Calculated properties

aluminum vanadate (AlVO4) in Cmcm, orthorhombic | DFT (PBEsol) | frequency of the lowest Γ-point optical mode (negative values denote imaginary frequencies): 178.6 1/cm
Au2HgGeS3Se in Cm, monoclinic | AM05 (remark: doubtful: the gap is so narrow that the bands may be inverted) | hole eff. mass (directional harmonic avg.): 0.408 m0
MgCdZnSe2S in P1, P1 order with 50% unlike pairs | DFT (PBEsol) | V/N: 24 Å³ per atom
InAl2Ga2Sb5 in Cc, monoclinic | hybrid DFT (HSE06) | V/N: 30 Å³ per atom
TiMnIrGe in F-43m | RPA@r2SCAN | E_form: -0.6 eV/atom
carbon diselenide (CSe2) in Pbcn, orthorhombic, at 2 GPa | r2SCAN+D3(BJ) | H − H(P42/mnm): -16.90 meV atom⁻¹
L12 Pt3In, uniaxial strain ε = +0.8% along [110] | WC | density of states within about 0.2 eV of the Fermi energy: 0.768 states/eV per atom | avg. Fermi velocity v_F: 3.908 10⁵ m/s
Na6O2ClBr in Cmmm, orthorhombic | DFT (PBEsol) | density: 2.573 g/cm³ | average nearest-neighbor distance: 2.437 Å | a: 9.027 Å | unit-cell edge length b: 9.035 Å | unit cell dimension c: 4.516 Å | avg. NN distance at the Na site (2 neighbors): 2.258 Å